1. amorphous InGaZnO4 (cooled at 270 K/ps), In atom (neighbours O at 2.10, 2.14, 2.21, 2.27, 2.33 and 2.45 Å; nearest metal In at 3.15 Å), defect-free, quenched sample 6: LAK ΔSCF on r²SCAN geometries (remark: not checked against measurements; a learned potential made the glass) In 3d core-level shift (CLS) from the mean In binding energy in the pristine film 0.27 eV